Computed values

| crystal | symmetry | case | method | vacuum work function [eV] | experiment |
|---|---|---|---|---|---|
| Pd3Ge2 | Cmcm | (110) surface | r2SCAN+rVV10 | 4.71 | - |
| (310)-oriented Fe3Co7 surface | C2/m, monoclinic | - | r2SCAN+rVV10 | 4.54 | - |
| (310)-oriented dinickel silicide surface | I4/mmm, tetragonal | no spin | r2SCAN | 4.85 | Ni2Si (Pnma): work function 4.94 eV |
| (100)-oriented NaCl-type thorium monosulfide surface | - | - | r2SCAN | 2.04 | ThS (Fm-3m): work function 3.4 eV (Richardson value, A = 100 A/cm2K2, thermionic emission) |